Computed values

Q: What does r2SCAN give for CaMgNiH₄ (P2₁3)?
A: The quadrupole coupling size (Mg) is 13.4 MHz, the highest NQR line (Mg) is 4.01 MHz, the field gradient Vzz (Ni) is -3.01 ×10²¹ V/m², the field gradient's asymmetry (Ni) is 0.00, the quadrupole coupling size (Ni) is 11.8 MHz and the highest NQR line (Ni) is 5.89 MHz.

Task: estimate the r2SCAN result for Fr₂Sn(NH₂)₆ (P3̄).
Answer: quadrupole coupling size (N) 3.28 MHz and highest NQR line (N) 3.00 MHz

Task: estimate the r2SCAN+rVV10 result for KZn₂TlSb₂ (P3̄m1).
Answer: quadrupole coupling size (Zn) 32.0 MHz, highest NQR line (Zn) 9.61 MHz, field gradient Vzz (Tl) 0.85 ×10²¹ V/m², field gradient's asymmetry (Tl) 0.00, field gradient Vzz (Sb) -3.90 ×10²¹ V/m² and field gradient's asymmetry (Sb) 0.00

Q: What does r2SCAN give for MnGa (I4₁/amd)?
A: The quadrupole coupling size (Ga) is 28.3 MHz and the highest NQR line (Ga) is 14.1 MHz.